We ran HSE06 on r2SCAN+rVV10 geometries on substitutionally doped 2H-MoTe2 (P63/mmc, Nb on Mo, site fraction 12.5%, N_Nb = 1.6×10²¹ cm⁻³) (ordered uncharged dopants in a bulk layered crystal, r2SCAN+rVV10-optimized lattice of the undoped material, spin-orbit effects ignored) (remark: this method missed its lab check) and found that its optical effective mass along c (undoped host with as many holes in rigid bands) is 2.51 m_e and its optical effective mass perpendicular to c (undoped host with as many holes in rigid bands) is 1.04 m_e.

We ran harmonic transition-state theory on r2SCAN+rVV10//rev-vdW-DF2 on dissociation of adsorbed SiCl4 into SiCl3* and Cl* on Si-terminated C54 TiSi2(111) (remark: the same calculation in rev-vdW-DF2 missed its lab check on barriers) and found that its log10 of the forward rate constant in s⁻¹ (200 °C) is 4.6, its log10 of the forward rate constant in s⁻¹ (300 °C) is 5.9, its log10 of the forward rate constant in s⁻¹ (400 °C) is 6.9, its log10 of the backward rate constant in s⁻¹ (300 °C, per site at unit coverages) is 0.5 and its log10 of the reaction probability per collision from the gas (300 °C) is -6.7.

We ran r2SCAN+rVV10 on the reaction Ta(NMe2)5 → Ta(NMe2)4* + NMe2* (Ta(NMe2)5 = pentakis(dimethylamido)tantalum) at a full inhibitor layer of butanethiol (bound by BuSH → C4H9* + S* + ½ H2; 2.7 per nm²), less one molecule per cell, on clean W(110) surface (1.48 nm² supercell) (remark: not checked against measurements; a product has no bond to the surface, and might desorb; the inhibitors move aside, over an unknown barrier) and found that its reaction energy (from the separated reactants to the adsorbed products) is -0.66 eV.

We ran r2SCAN+rVV10//rev-vdW-DF2 on Ru(cyclo[CH2CHCHCHCHCH])(C6H6) adsorbed on Al-terminated RuAl(100) (remark: the same calculation in rev-vdW-DF2 missed its lab check; some starts fell apart, so it may be short-lived) and found that its formation energy (against Ru(s), CH4(g) and H2(g)) is 14.14 eV.